Simulation summary

Formula	Space group	System	Theory	Remark	Result
the reaction CH3OH* → CH2OH* + H* on Ru(0001) precovered with 2.9 PF3 per nm²	-	1.02 nm² cell	harmonic transition-state theory on r2SCAN+rVV10//rev-vdW-DF2	the same calculation in rev-vdW-DF2 missed its lab check on clean surfaces' barriers	log10 of the forward rate coefficient in s⁻¹ at 200 °C 6.4; log10 of the forward rate coefficient in s⁻¹ at 300 °C 7.4; log10 of the forward rate coefficient in s⁻¹ at 400 °C 8.2; log₁₀(k_−1/s⁻¹), reverse step, per site with θ = 1 for each reacting adsorbate, T = 300 °C 5.5
F-covered Nb(110) at a coverage of 3.3 F atoms/nm², starting from the clean surface	-	removal of one surface atom as NbF3(g), 0.92 nm² slab cell	RPBE//r2SCAN+rVV10	not checked against measurements; an upper bound	energy required for removal at the least strongly held site found, any ligands being taken from the surface 5.57 eV
fluorine substituting for oxygen in amorphous InGaZnO₄ with a low density of 4.75 g/cm³	-	nearest neighbors of the original O atom: Ga (1.88 Å), In (2.10 Å), In (2.22 Å), Zn (2.47 Å), EF = EC, vs. ½F₂ and ½O₂	HISS	a learned potential made the glass; not checked against measurements; one site in one model; may include the glass's own relaxation; includes a lasting rearrangement of the glass	energy required to form the defect in charge state -1 -0.81 eV
Ag_i in amorphous Al₃O₃N	-	q = -1, ensemble mean over amorphous models, lowest-energy site in each	r²SCAN	a learned potential made the glass	Bader charge on the Ag atom -0.62 e; spin moment of the whole cell (N↑ − N↓) 0.0 μB
the reaction Cu(hfac)2(g) + 2 Al(CH3)3(g) + 21/2 H2(g) → CuAl(s) + Al(hfac)(CH3)2(g) + CH3CCH(g) + C2H4(g) + 4 CH4(g) + 2 H2O(g) + 6 HF(g)	-	hfac: hexafluoroacetylacetonate	r2SCAN+rVV10//rev-vdW-DF2	this method missed its lab check, putting depositions too far uphill	E_elec(products) − E_elec(reactants) -8.86 eV; Gibbs reaction energy at 200 °C, all gases at 1 bar each -9.11 eV; Gibbs reaction energy at 300 °C, all gases at 1 bar each -9.47 eV; Gibbs reaction energy at 400 °C, all gases at 1 bar each -9.79 eV
splitting of surface-bound CH₃CH₂OH into surface-bound CH₃CH₂O and H on the iridium (111) surface already carrying 1.9 cyclopentadienyl ligands per square nanometer	-	slab cell with a surface area of 1.61 nm²	r2SCAN+rVV10//rev-vdW-DF2	the same calculation in rev-vdW-DF2 missed its lab check on clean surfaces' barriers; the layer has a lower arrangement that the search missed	barrier height from the adsorbed reactant to the transition state 0.69 eV; Ea,rev (from separately adsorbed products) 0.73 eV
molybdenum monophosphide (MoP)	P-6m2, hexagonal	vacancy-mediated silicon diffusion, occupying the P lattice site, associated with a missing P atom	PBEsol on r2SCAN geometries	not checked against measurements	impurity–vacancy binding energy (positive if attractive) -0.02 eV
α-cristobalite SiO2(101) with 4.9 single silanols per nm²	-	C atom (in C12H21O5Ti; bonded to 3 C and Ti; C-C 1.46 to 1.53 Å, C-Ti 2.18 Å) of the adsorbed product of the step O-Ti(C5Me5)(OMe)2* + O3 → O-Ti(OMe)2(C5Me5O3)* (earlier: Ti(C5Me5)(OMe)3 binds at O-H and loses OMe as MeOH), coverage 0.61 per nm²	r2SCAN+rVV10	the product may have lower forms	height above the topmost non-hydrogen atom of the adsorbate-free surface 3.0 Å
isolated system of one neutral rhenium atom and one neutral thallium atom	-	pair potential normalized to the Coulomb repulsion of the bare nuclei, lowest electronic state obtained	scalar-relativistic r2SCAN	not checked against measurements	Coulomb screening function at an internuclear distance of 0.45 Å 0.0410; Coulomb screening function at an internuclear distance of 0.5 Å 0.0317; Coulomb screening function at an internuclear distance of 0.6 Å 0.0196; Coulomb screening function at an internuclear distance of 0.7 Å 0.0127; Coulomb screening function at an internuclear distance of 0.8 Å 0.00846; Coulomb screening function at an internuclear distance of 0.9 Å 0.00573
2H-aluminium nitride	-	titanium replacing aluminum, q = -1, S = 2/2, n_def = 1×10²⁰ cm⁻³, without phonon–carrier scattering, orientational average	HSE06 (partly with r2SCAN force constants) + T-matrix and Boltzmann transport	the same calculation in r2SCAN missed its lab check on dopants that give free carriers; the defect's scattering is probably a little low; leaves out scattering by the defect's spin or reorientation	reduction in lattice thermal conductivity at 300 K 55 %; Δ(1/κ) at 300 K 3.6 m K/kW
surface-fluorinated bixbyite In₂O₃(111) (F coverage: 3.4 atoms/nm²)	-	ligand transfer F* + Al(CH3)3 → CH3* + AlF(CH3)2, which hands CH3 to a top In atom (originally bonded to 3 O and 3 F; already with 1 CH3 in place of as many F), 1.78 nm² slab cell	ωB97M-V//r2SCAN+rVV10	r2SCAN+rVV10 missed its lab check on barriers; a higher saddle may lie on the way; other bonds change too; the barrier may be largely the molecule's release from another site; the reagent may bind far more strongly at the surface's O	ΔE‡ relative to the adsorbed state 1.32 eV; overall barrier including desorption (largest rise from any state to a later one) 2.53 eV
c-boron nitride	-	rhodium replacing boron	r2SCAN with HSE06 band edges	less sure for a partly filled d or f shell; the host's gap may be too narrow	(+1/0) level relative to the valence band maximum 2.62 eV; (+1/0) level's depth below the conduction band minimum 3.17 eV; (0/-1) level relative to the valence band maximum 3.59 eV; (0/-1) level's depth below the conduction band minimum 2.20 eV
tantalum mononitride (TaN)	Fm-3m, cubic	self-supporting film (orientation (110), thickness 0.47 nm), at 300 K, for charge transport in the [1-10] direction in a slab of 3 atomic planes	PBEsol + non-self-consistent spin-orbit coupling on rescaled r2SCAN geometries	not checked against measurements; functionals differ widely on its moments	ballistic conductance normalised to width 6.35 G₀/nm; G_ballistic/A 1.06 ×10¹⁵ S/m²; (G_bal/A)/(G_bal/A)_bulk 0.673; conductivity relative to bulk at the same constant relaxation time 0.402
monoclinic ZrO2	P21/c	Ti on Zr's site, charge -1, spin 1/2, about C1 symmetry, nucleus: O with 2 Zr at 2.01 to 2.12 Å and 1 Ti at 2.05 Å, 2.05 Å from the atom with the most spin	DD-PBE0 on HSE06 geometries	-	Fermi contact hyperfine coupling a_iso of ¹⁷O 4.34 MHz; anisotropic ¹⁷O hyperfine coupling constant b (A∥ = a + 2b) -1.92 MHz; quadrupolar coupling constant χ of oxygen-17 0.78 MHz; Voronoi spin population of the atom 0.016 electrons
4H-carborundum	-	magnesium replacing silicon paired with a fluorine interstitial defect, 4H polytype, charge +1, spin 1, on the quasi-cubic site of Si, about Cs symmetry, nucleus: Mg with 1 F at 1.78 Å, 4 C at 2.03 to 2.23 Å and 3 Si at 2.55 to 2.58 Å, part of the defect, 2.12 Å from the atom with the most spin	r2SCAN on HSE06 geometries	-	²⁵Mg nuclear quadrupole coupling constant 5.43 MHz; Voronoi spin population of the atom 0.086 electrons
reaction Rh(CH₃)(CO)₂* + H* → Rh(CO)₂* + CH₄* on the Rh(100) surface	-	-	rev-vdW-DF2	this method puts whole depositions too far uphill	ΔrE for separately adsorbed species -0.07 eV